Formula & Space group & Case & Theory & Electron effective mass [m_e] \\
\hline
In$_{6}$P$_{5}$As & Cm & uniaxial strain ε = +1% along [001] & DFT-PBEsol & 0.03 \\